compound, system, functional, "d_min(Ni–Si), adsorbate Ni to surface Si [Å]", d_Ni–Cl of the adsorbed species [Å]
NiCl adsorbed on Ni-terminated δ-Ni2Si(100) (axes b < a < c) precovered with 13.4 Si per nm², 1.05 nm² cell, rev-vdW-DF2, 2.22, 2.10